DFT results

DFT (PBEsol) gives Sc-doped monoclinic Hf$_{0.5}$Zr$_{0.5}$O$_2$ (P21/c) with Sc on 6.25% of cation sites and charge-compensating vacancies on 1.56% of O sites (epitaxially strained to the (001) plane of the polar phase at +2% biaxial strain, in its own lowest-energy orientation, single Hf$_{15}$Zr$_{15}$Sc$_2$O$_{63}$ SQS) (remark: not checked against measurements) a mean strain-clamped static permittivity, electronic plus ionic of 19.1, an ε$_{zz}$(0) at fixed strain, z along the film normal, long and twofold axes perpendicular to z of 21.4, an orientationally averaged ε$_∞$ of 5.07, a smallest principal value of ε$_r$^S (static) of 16.3, an intermediate principal static κ at fixed strain of 19.4 and a largest principal static dielectric constant at fixed strain of 21.4.
DFT (LDA) predicts that lanthanum-doped tetragonal ZrO$_2$ (P42/nmc), 6.25% of cation sites, with O vacancies on 1.56% (compensating) plus 3.12% (uncompensated) of O sites (unstressed, disorder represented by a single Zr$_{30}$La$_2$O$_{61}$ quasirandom cell) (remark: the same calculation in r2SCAN+rVV10 missed its lab check) has a mean strain-clamped static permittivity, electronic plus ionic of 39.7, a smallest principal value of ε$_r$^S (static) of 23.2, an intermediate principal static κ at fixed strain of 42.9 and a largest principal static dielectric constant at fixed strain of 53.0.
DFT (LDA) gives monoclinic (P21/c) ZrO2 with Gd on 6.25% of the cation sites and F on 3.12% of the anion sites (stress-free, one quasi-random Zr30Gd2O62F2 cell) a mean strain-clamped static permittivity, electronic plus ionic of 19.2, a smallest principal value of ε$_r$^S (static) of 15.8, an intermediate principal static κ at fixed strain of 20.2 and a largest principal static dielectric constant at fixed strain of 21.5.
DFT (PBEsol) predicts that polar o-Hf$_{0.5}$Zr$_{0.5}$O$_2$ with 6.25% of the cations replaced by Ti ((111) film, in-plane biaxial strain -1%, a single quasi-random Hf$_{15}$Zr$_{15}$Ti$_2$O$_{64}$ configuration) (remark: not checked against measurements) has a mean strain-clamped static permittivity, electronic plus ionic of 25.3, a static dielectric constant normal to the film at fixed strain of 26.2, an orientationally averaged ε$_∞$ of 5.48, a κ along the long axis a (static, fixed strain) of 22.3, a constant-strain static dielectric constant, b-axis component of 27.9 and an ε$_c$ at fixed strain (static, polar axis) of 25.6.
DFT (r2SCAN) predicts that Hf$_{0.5}$Zr$_{0.5}$O$_2$:Sr (Pca2₁, 3.12% cation-site substitution, 1.56% of O sites vacant for charge balance) ((111) film, in-plane biaxial strain +3%, a single quasi-random Zr$_{16}$Hf$_{15}$SrO$_{63}$ configuration) (remark: not checked against measurements) has a mean strain-clamped static permittivity, electronic plus ionic of 30.5, a static dielectric constant normal to the film at fixed strain of 29.2, an orientationally averaged ε$_∞$ of 4.78, a κ along the long axis a (static, fixed strain) of 22.7, a constant-strain static dielectric constant, b-axis component of 31.8 and an ε$_c$ at fixed strain (static, polar axis) of 36.9.
DFT (r2SCAN) gives monoclinic (P21/c) HfO2 with Dy on 18.8% of the cation sites and compensating vacancies on 4.69% of the O sites (stress-free, one quasi-random Hf26Dy6O61 cell) a mean strain-clamped static permittivity, electronic plus ionic of 17.2, a smallest principal value of ε$_r$^S (static) of 15.2, an intermediate principal static κ at fixed strain of 17.7 and a largest principal static dielectric constant at fixed strain of 18.6.
DFT (PBEsol) gives polar orthorhombic (Pca21) ZrO2 with Ga on 6.25% of the cation sites and F on 3.12% of the anion sites (stress-free, one quasi-random Zr30Ga2O62F2 cell) a mean strain-clamped static permittivity, electronic plus ionic of 26.4, a κ along the long axis a (static, fixed strain) of 22.5, a constant-strain static dielectric constant, b-axis component of 28.1 and an ε$_c$ at fixed strain (static, polar axis) of 28.6.
DFT (LDA) gives ZrO$_2$:Ba (Pca2₁, 3.12% cation-site substitution, 1.56% of O sites vacant for charge balance) ((001) film, in-plane biaxial strain -2%, a single quasi-random Zr$_{31}$BaO$_{63}$ configuration) (remark: not checked against measurements) a mean strain-clamped static permittivity, electronic plus ionic of 23.6, a static dielectric constant normal to the film at fixed strain of 26.6, an orientationally averaged ε$_∞$ of 5.48, a κ along the long axis a (static, fixed strain) of 20.2, a constant-strain static dielectric constant, b-axis component of 24.0 and an ε$_c$ at fixed strain (static, polar axis) of 26.6.
DFT (r2SCAN) gives tetragonal (P42/nmc) ZrO2 with Ge on 12.5% of the cation sites, with the dopants filling adjacent cation planes in turn, normal to the polar phase's c axis (stress-free, Zr28Ge4O64 cell) (remark: the same calculation in r2SCAN+rVV10 missed its lab check; the tetragonal cell is distorted, and is tetragonal only on average) a mean strain-clamped static permittivity, electronic plus ionic of 36.6, a smallest principal value of ε$_r$^S (static) of 18.7, an intermediate principal static κ at fixed strain of 42.9 and a largest principal static dielectric constant at fixed strain of 48.3.
DFT (PBEsol) predicts that Gd,F-codoped monoclinic ZrO$_2$ (P21/c) with Gd on 3.12% of cation sites and F on 1.56% of anion sites (unstressed, disorder represented by a single Zr$_{31}$GdO$_{63}$F quasirandom cell) has a mean strain-clamped static permittivity, electronic plus ionic of 20.5, a smallest principal value of ε$_r$^S (static) of 16.8, an intermediate principal static κ at fixed strain of 21.4 and a largest principal static dielectric constant at fixed strain of 23.1.
DFT (PBEsol) predicts that rutile TiO2 with 1 Zr for Ti in 8 formula units ((001) film at 0% biaxial strain, space group C2/m, the ideal rutile cell's axes a ≤ b, single domain at 0 K and fixed strain) (remark: the same calculation in r2SCAN+rVV10 missed its lab check; undoped rutile TiO2 comes out much too soft) has a mean zero-frequency dielectric permittivity ε(0) of 235, a total (electronic + ionic) out-of-plane dielectric constant of 314, a static dielectric constant along a of 195, a static dielectric constant along b of 195 and a static relative permittivity along the c axis of 313.
DFT (r2SCAN) predicts that P21/c Hf$_{0.5}$Zr$_{0.5}$O$_2$ with 6.25% of the cations replaced by Ce (epitaxially strained to the (001) plane of the polar phase at -1% biaxial strain, in its own lowest-energy orientation, single Hf$_{15}$Zr$_{15}$Ce$_2$O$_{64}$ SQS) (remark: not checked against measurements) has a mean strain-clamped static permittivity, electronic plus ionic of 19.3, an ε$_⊥$ at constant strain (long axis ∥ film normal, twofold axis in the film plane) of 16.5, an orientationally averaged ε$_∞$ of 4.85, a smallest principal value of ε$_r$^S (static) of 16.2, an intermediate principal static κ at fixed strain of 20.4 and a largest principal static dielectric constant at fixed strain of 21.2.
hybrid DFT (HSE06) predicts that t-Hf$_{0.75}$Zr$_{0.25}$O$_2$:La (P42/nmc) with 12.5% La on the cation sublattice and 3.12% charge-compensating V_O on the O sublattice (unstressed, disorder represented by a single Hf$_{21}$Zr$_7$La$_4$O$_{62}$ quasirandom cell) (remark: the same calculation in r2SCAN+rVV10 missed its lab check; the tetragonal cell is distorted, and is tetragonal only on average; nearer to cubic than to tetragonal) has a mean strain-clamped static permittivity, electronic plus ionic of 32.3, a smallest principal value of ε$_r$^S (static) of 27.8, an intermediate principal static κ at fixed strain of 28.3 and a largest principal static dielectric constant at fixed strain of 40.8.
r2SCAN+rVV10 gives Mg-doped monoclinic ZrO$_2$ (P21/c) with Mg on 3.12% of cation sites and charge-compensating vacancies on 1.56% of O sites (epitaxially strained to the (111) plane of the polar phase at +3% biaxial strain, in its own lowest-energy orientation, single Zr$_{31}$MgO$_{63}$ SQS) (remark: not checked against measurements) a mean strain-clamped static permittivity, electronic plus ionic of 21.0, an ε$_⊥$ at constant strain (long axis ≈55°, twofold axis ≈55° to the film normal, normal within the obtuse monoclinic angle) of 20.8, an orientationally averaged ε$_∞$ of 4.92, a smallest principal value of ε$_r$^S (static) of 17.6, an intermediate principal static κ at fixed strain of 21.7 and a largest principal static dielectric constant at fixed strain of 23.6.
r2SCAN+rVV10 predicts that Sc-doped monoclinic HfO$_2$ (P21/c) with Sc on 6.25% of cation sites and charge-compensating vacancies on 1.56% of O sites (epitaxially strained to the (001) plane of the polar phase at +3% biaxial strain, in its own lowest-energy orientation, single Hf$_{30}$Sc$_2$O$_{63}$ SQS) (remark: not checked against measurements) has a mean strain-clamped static permittivity, electronic plus ionic of 17.5, an ε$_{zz}$(0) at fixed strain, z along the film normal, long and twofold axes perpendicular to z of 19.1, an orientationally averaged ε$_∞$ of 4.52, a smallest principal value of ε$_r$^S (static) of 15.1, an intermediate principal static κ at fixed strain of 18.3 and a largest principal static dielectric constant at fixed strain of 19.2.
DFT (PBEsol) predicts that ZrO$_2$:Ca (Pca2₁, 3.12% cation-site substitution, 1.56% of O sites vacant for charge balance) ((001) film, in-plane biaxial strain +2%, a single quasi-random Zr$_{31}$CaO$_{63}$ configuration) (remark: not checked against measurements) has a mean strain-clamped static permittivity, electronic plus ionic of 29.0, a static dielectric constant normal to the film at fixed strain of 30.5, an orientationally averaged ε$_∞$ of 5.43, a κ along the long axis a (static, fixed strain) of 24.0, a constant-strain static dielectric constant, b-axis component of 32.7 and an ε$_c$ at fixed strain (static, polar axis) of 30.5.
r2SCAN+rVV10 predicts that the monoclinic polymorph of Hf$_{0.5}$Zr$_{0.5}$O$_2$ (space group P21/c) (epitaxially strained to the (101) plane of the polar phase at -3% biaxial strain, in its own lowest-energy orientation, single Hf$_{16}$Zr$_{16}$O$_{64}$ SQS) (remark: not checked against measurements; the monoclinic phase is strongly distorted) has a mean strain-clamped static permittivity, electronic plus ionic of 24.1, a static permittivity normal to the film (at fixed strain, with its long axis at about 45° to the film's normal, its twofold axis in the film's plane and the normal within its acute angle) of 20.6, an orientationally averaged ε$_∞$ of 4.72, a smallest principal value of ε$_r$^S (static) of 16.5, an intermediate principal static κ at fixed strain of 21.2 and a largest principal static dielectric constant at fixed strain of 34.7.
DFT (PBEsol) gives P42/nmc-phase HfO$_2$ whose cation sites are 3.12% La and whose anion sites are 1.56% F (unstressed, disorder represented by a single Hf$_{31}$LaO$_{63}$F quasirandom cell) (remark: the same calculation in r2SCAN+rVV10 missed its lab check; the tetragonal cell is distorted, and is tetragonal only on average) a mean strain-clamped static permittivity, electronic plus ionic of 49.0, a smallest principal value of ε$_r$^S (static) of 19.9, an intermediate principal static κ at fixed strain of 51.4 and a largest principal static dielectric constant at fixed strain of 75.5.
r2SCAN+rVV10 gives P21/c HfO$_2$ with 6.25% of the cations replaced by Ce (epitaxially strained to the (001) plane of the polar phase at -3% biaxial strain, in its own lowest-energy orientation, single Hf$_{30}$Ce$_2$O$_{64}$ SQS) (remark: not checked against measurements) a mean strain-clamped static permittivity, electronic plus ionic of 17.2, an ε$_⊥$ at constant strain (long axis ∥ film normal, twofold axis in the film plane) of 15.2, an orientationally averaged ε$_∞$ of 4.75, a smallest principal value of ε$_r$^S (static) of 14.8, an intermediate principal static κ at fixed strain of 17.9 and a largest principal static dielectric constant at fixed strain of 19.0.
DFT (r2SCAN) predicts that ZrO$_2$:Y (Pca2₁, 12.5% cation-site substitution, 3.12% of O sites vacant for charge balance) (unstressed, disorder represented by a single Zr$_{28}$Y$_4$O$_{62}$ quasirandom cell) (remark: a more distorted form of the stress-free polar phase is lower) has a mean strain-clamped static permittivity, electronic plus ionic of 26.1, an orientationally averaged ε$_∞$ of 4.83, a κ along the long axis a (static, fixed strain) of 21.1, a constant-strain static dielectric constant, b-axis component of 26.1 and an ε$_c$ at fixed strain (static, polar axis) of 31.1.
r2SCAN+rVV10 predicts that Zr-doped t-HfO$_2$ (P42/nmc, 25% Zr on cation sites) (unstressed, disorder represented by a single Hf$_{24}$Zr$_8$O$_{64}$ quasirandom cell) (remark: this method missed its lab check; functionals disagree widely) has a mean strain-clamped static permittivity, electronic plus ionic of 68.9, a smallest principal value of ε$_r$^S (static) of 17.2, an intermediate principal static κ at fixed strain of 92.6 and a largest principal static dielectric constant at fixed strain of 96.9.
DFT (LDA) predicts that tetragonal (P42/nmc) HfO2 with N on 6.25% of the anion sites and compensating vacancies on 3.12% of the O sites (stress-free, Hf32O58N4 cell) (remark: the same calculation in r2SCAN+rVV10 missed its lab check; the tetragonal cell is distorted, and is tetragonal only on average) has a mean strain-clamped static permittivity, electronic plus ionic of 32.7, a smallest principal value of ε$_r$^S (static) of 22.4, an intermediate principal static κ at fixed strain of 34.8 and a largest principal static dielectric constant at fixed strain of 41.1.
DFT (LDA) predicts that tetragonal (P42/nmc) Hf0.5Zr0.5O2 with Ca on 6.25% of the cation sites and compensating vacancies on 3.12% of the O sites (clamped to the polar phase's (001) plane at 0% biaxial strain, in its own lowest orientation, one quasi-random Hf15Zr15Ca2O62 cell) (remark: the same calculation in r2SCAN+rVV10 missed its lab check; the tetragonal cell is distorted, and is tetragonal only on average) has a mean strain-clamped static permittivity, electronic plus ionic of 30.8, a static permittivity normal to the film at fixed strain, with its fourfold axis in the film's plane of 33.7, a smallest principal value of ε$_r$^S (static) of 24.8, an intermediate principal static κ at fixed strain of 29.1 and a largest principal static dielectric constant at fixed strain of 38.7.
DFT (r2SCAN) predicts that tetragonal (P42/nmc) ZrO2 with Sr on 3.12% of the cation sites and compensating vacancies on 1.56% of the O sites (clamped to the polar phase's (111) plane at 0% biaxial strain, in its own lowest orientation, one quasi-random Zr31SrO63 cell) (remark: the same calculation in r2SCAN+rVV10 missed its lab check) has a mean strain-clamped static permittivity, electronic plus ionic of 52.7, a clamped out-of-plane static dielectric constant, with the fourfold axis tilted about 55° from the normal of 51.4, a smallest principal value of ε$_r$^S (static) of 20.9, an intermediate principal static κ at fixed strain of 68.0 and a largest principal static dielectric constant at fixed strain of 69.1.
DFT (LDA) predicts that perovskite-type SrTiO$_3$ incorporating 1 Y on the Ti sublattice and 1 H in the interstices per 4 formula units (lowest-energy configuration found, zero stress, space group P1, pseudocubic axes a ≤ b ≤ c, single-domain response at 0 K and constant strain) (remark: the same calculation in r2SCAN+rVV10 missed its lab check; the cell is polar, so this may be a frozen ferroelectric's response; omits the quantum motion that keeps real SrTiO3 non-polar) has a mean zero-frequency dielectric permittivity ε(0) of 64.7, a static dielectric constant along a of 73.4, a static dielectric constant along b of 97.3 and a static relative permittivity along the c axis of 23.4.
DFT (PBEsol) gives polar orthorhombic (Pca21) HfO2 with Ba on 3.12% of the cation sites and compensating vacancies on 1.56% of the O sites ((111) film at -1% biaxial strain, one quasi-random Hf31BaO63 cell) (remark: not checked against measurements) a mean strain-clamped static permittivity, electronic plus ionic of 21.9, a static dielectric constant normal to the film at fixed strain of 22.9, an orientationally averaged ε$_∞$ of 5.12, a κ along the long axis a (static, fixed strain) of 19.9, a constant-strain static dielectric constant, b-axis component of 23.2 and an ε$_c$ at fixed strain (static, polar axis) of 22.7.
hybrid DFT (HSE06) predicts that tetragonal (P42/nmc) Hf0.5Zr0.5O2 with Al on 3.12% of the cation sites and F on 1.56% of the anion sites (stress-free, one quasi-random Zr16Hf15AlO63F cell) (remark: the same calculation in r2SCAN+rVV10 missed its lab check; the tetragonal cell is distorted, and is tetragonal only on average; functionals disagree widely) has a mean strain-clamped static permittivity, electronic plus ionic of 29.3, a smallest principal value of ε$_r$^S (static) of 18.3, an intermediate principal static κ at fixed strain of 34.4 and a largest principal static dielectric constant at fixed strain of 35.3.
r2SCAN+rVV10 predicts that monoclinic (P21/c) HfO2 with Y on 6.25% of the cation sites and Nb on 6.25% of the cation sites (clamped to the polar phase's (001) plane at 0% biaxial strain, in its own lowest orientation, one quasi-random Hf28Y2Nb2O64 cell) (remark: not checked against measurements) has a mean strain-clamped static permittivity, electronic plus ionic of 18.3, an ε$_⊥$ at constant strain (long axis ∥ film normal, twofold axis in the film plane) of 15.2, an orientationally averaged ε$_∞$ of 4.69, a smallest principal value of ε$_r$^S (static) of 14.8, an intermediate principal static κ at fixed strain of 19.7 and a largest principal static dielectric constant at fixed strain of 20.4.
DFT (PBEsol) predicts that tetragonal (P42/nmc) Hf0.5Zr0.5O2 with Ti on 9.38% of the cation sites (stress-free, one quasi-random Zr15Hf14Ti3O64 cell) (remark: the same calculation in r2SCAN+rVV10 missed its lab check; the tetragonal cell is distorted, and is tetragonal only on average) has a mean strain-clamped static permittivity, electronic plus ionic of 36.3, a smallest principal value of ε$_r$^S (static) of 19.7, an intermediate principal static κ at fixed strain of 36.1 and a largest principal static dielectric constant at fixed strain of 53.0.
r2SCAN+rVV10 gives tetragonal (P42/nmc) Hf0.5Zr0.5O2 with S on 6.25% of the anion sites (unstressed, disorder represented by a single Hf$_{16}$Zr$_{16}$O$_{60}$S$_4$ quasirandom cell) (remark: this method missed its lab check; the tetragonal cell is distorted, and is tetragonal only on average) a mean strain-clamped static permittivity, electronic plus ionic of 35.5, a smallest principal value of ε$_r$^S (static) of 20.3, an intermediate principal static κ at fixed strain of 37.2 and a largest principal static dielectric constant at fixed strain of 49.1.
r2SCAN+rVV10 with PBEsol's Born charges and ε∞ gives anatase-type TiO$_2$ (single-domain C2/m phase at 0 K, (101) thin film with -3% in-plane biaxial strain, axes as in undistorted anatase, strain held fixed) (remark: this method missed its lab check) a mean zero-frequency dielectric permittivity ε(0) of 41.1, a total (electronic + ionic) out-of-plane dielectric constant of 63.5, a static dielectric constant along a of 61.6, a static dielectric constant along b of 36.7 and a static relative permittivity along the c axis of 24.8.
DFT (PBEsol) gives P21/c ZrO$_2$ with 6.25% of the cations replaced by Si (unstressed, disorder represented by a single Zr$_{30}$Si$_2$O$_{64}$ quasirandom cell) a mean strain-clamped static permittivity, electronic plus ionic of 19.5, a smallest principal value of ε$_r$^S (static) of 16.8, an intermediate principal static κ at fixed strain of 19.8 and a largest principal static dielectric constant at fixed strain of 21.8.